Crystal, System, Functional, Remark, Bader atomic charge q(F) in the electronic ground state [e], "Bader charge on core-ionised F, counting the hole's positive charge [e]", Increase in the adsorbate's Bader electron population with the core hole (an overestimate of the charge transfer)
bare wurtzite ZnO(10-10), "F atom (bonded to 3 Zn of the surface) of reacted MoF6 (split into F5MoO (with O from the slab, on Zn) and F (on Zn)), coverage 0.75 per nm²", r2SCAN on r2SCAN+rVV10 geometries, other products may be lower, -0.78, -0.05, 0.29